First-principles data

Crystal & Symmetry & Case & Method & Remark & Result & lab value \\
\hline
FeCo₂Ge₂ & Pmma & - & PBEsol & - & density of states within about 0.4 eV of the Fermi level 0.861 states/eV per atom; spin polarisation near the Fermi level -29.85 %; largest spin moment on one atom 2.276 μB & - \\
V₂WSi₂ & - & (100) slab, film thickness ~10 Å, plane indexed on the ordered lattice, Nb replacing the outermost V atoms & rev-vdW-DF2 & - & density of states within about 0.2 eV of the Fermi level 0.694 states/eV per atom & - \\
uranium trialuminide (UAl₃) & Pm-3m & (111) slab, film 9.7 angstroms in thickness & PBEsol+SOC & not the ground state; doubtful & surface energy 1.65 J/m² & - \\
Nb₂Si₂₅C₂₇ & I-4m2 & intermediate defect pair & HSE06 & doubtful: it includes the strain energy of another functional's geometry & interaction energy of the pair (negative for attraction) -0.253 eV & - \\
Cr₂₃C₆ & Fm-3m & - & OFR2 & - & density of states within about 0.4 eV of the Fermi level 0.822 states/eV per atom & - \\
Ti₂WSi₂ & P4/mbm & - & HSE03 & - & bulk modulus 198 GPa & - \\
Pt₇Cu & Fm-3m & iron substituting for copper (Fe_Cu), substitution level 1/4 & r2SCAN & - & lattice constant a 7.812 Å; mean distance from the doped site to its 12 nearest neighbours 2.756 Å; change in volume per atom 0.232 % & - \\
LaAg₈Zn₄ & C2/m & neutral interstitial carbon (Cᵢ), 26-atom supercell & PBEsol & - & density of states within about 0.4 eV of the Fermi level 0.371 states/eV per atom & - \\
zircon-type ytterbium orthovanadate & - & (100) slab, film 3.5 angstroms in thickness & r2SCAN & doubtful & ionization energy 7.10 eV & - \\
silver(I) chloride (AgCl) & P4₂/mnm & (110) slab, film 17.5 angstroms in thickness & OFR2 & doubtful: the cells may differ in a second way, such as a distortion that only some of them made, so their differences needn't come from the stated change & ionization energy 6.25 eV & AgCl (Fm-3m): ionisation energy 6 eV (photoemission threshold) \\
full-Heusler HfPd₂Sn & - & - & BEEF-vdW & - & density of states within about 0.4 eV of the Fermi level 0.416 states/eV per atom & - \\
ordered Mg₀.₅Hg₀.₅S & Pmc2₁ & (010) slab, film 7.0 angstroms in thickness & PBEsol & - & calculated band gap 1.70 eV & - \\
V₂MoMn & Fm-3m & titanium substituting for vanadium (Ti_V), doped with 12.5% titanium & r2SCAN & - & lattice constant a 5.946 Å; mean distance from the doped site to its 8 nearest neighbours 2.596 Å; change in volume per atom 1.305 % & - \\
Zr₆RuSe₂ & P-62m & - & AM05 & - & density of states within about 0.4 eV of the Fermi level 0.779 states/eV per atom & - \\
ordered Ga₀.₂₅Al₀.₇₅As₀.₂₅Sb₀.₇₅ & P3m1 & (11-20) slab, film 6.4 angstroms in thickness & r2SCAN & - & ionization energy 5.32 eV & - \\
GaGe₂Bi & - & (110) slab, around 8 angstroms thick, outermost bismuth swapped out for antimony & WC & - & density of states within about 0.2 eV of the Fermi level 0.232 states/eV per atom & - \\
PrCoGe & P4/nmm & (100) slab, film 4.1 angstroms in thickness & PBEsol+SOC & - & density of states within about 0.2 eV of the Fermi level 2.635 states/eV per atom; largest spin moment on one atom 1.958 μB; largest orbital moment on one atom, in size 1.473 μB & - \\
NbNiSi₂ & P4/nmm & neutral missing silicon atom (V_Si) (4-fold site), 32-atom supercell & PBEsol & - & density of states within about 0.4 eV of the Fermi level 0.589 states/eV per atom; net spin moment of the cell 0.000 μB; largest spin moment on one atom 0.000 μB & - \\
monoclinic HfO2 & P21/c & (100) surface, 10.0 Å film & LDA & doubtful: it includes the strain energy of another functional's geometry & surface energy 2.02 J/m² & - \\
ScCu2Si & Cmcm & (001) surface, 6.3 Å film & r2SCAN+D3(BJ)-ATM & doubtful: it includes the strain energy of another functional's geometry & surface energy 2.06 J/m² & - \\
Ga₃SiCN₃ & Pm & oxygen substituting for nitrogen (O_N) (site 3 of 3), substitution level 1/12 & r2SCAN+rVV10 & - & calculated widest gap near the Fermi level 2.653 eV; calculated gap between filled and empty levels 0.000 eV & - \\
Zr3TaSi2 & Fmm2 & W substituting for Ta, 1 in 6 & r2SCAN+SOC & - & density of states within about 0.4 eV of the Fermi level 0.446 states/eV per atom & - \\
LaYGa₂ & P4/mmm & (110) slab, film 10.2 angstroms in thickness & PET-OMat-S (machine-learned potential) & - & surface energy 0.85 J/m² & - \\
BaIn₂Te₄ & P4/nbm & (101) slab, film 5.4 angstroms in thickness & LDA & - & ionization energy 5.21 eV & - \\
Ga₂Se₂Te & I4₁md & - & HSE06 & - & calculated widest gap near the Fermi level 2.619 eV; calculated gap between filled and empty levels 2.619 eV & - \\
Nb₅Cr & Cmmm & (010) slab, film 13.4 angstroms in thickness & HSE12s & - & density of states within about 0.2 eV of the Fermi level 0.936 states/eV per atom & - \\
Mo₃Re₂S₁₀ & Cm & two-dimensional crystal, 1-layer & BEEF-vdW & - & calculated band gap 0.19 eV & - \\
BaN₃Cl & P2₁/m & neutral nitrogen antisite on the chlorine site (N_Cl), 30-atom supercell & r2SCAN & - & net spin moment of the cell 2 μB; largest spin moment on one atom 1.812 μB & - \\
HfWSi2C4 & P3m1 & Ge substituting for C (next to 4 Si), 1 in 16 & HISS & - & density of states within about 0.4 eV of the Fermi level 0.262 states/eV per atom & - \\
ZrPd6In & P4/mmm & Nb substituting for Zr, 1 in 4 & r2SCAN & doubtful: the average over energy may be far from the value at the Fermi level itself, and can even change the other way & density of states within about 0.4 eV of the Fermi level 0.336 states/eV per atom & - \\
SrPdF₆ & R-3 & sulfur substituting for fluorine (S_F), substitution level 1/24 & HSE06 & doubtful: it includes the strain energy of another functional's geometry & substitution energy 3.74 eV & - \\
V₂GeO₆ & C2/m & (100) slab, film 20.6 angstroms in thickness & PBEsol & - & density of states within about 0.2 eV of the Fermi level 0.405 states/eV per atom; spin polarisation near the Fermi level 94.92 %; largest spin moment on one atom 0.930 μB & - \\